Computed values

r²SCAN0 gives Cs4Pb4BrCl11 (Pm) (remark: doubtful: it includes the strain energy of another functional's geometry) a formation energy referenced to the Pnma phases of CsPbBr3 and CsPbCl3 of 0.710 meV per atom.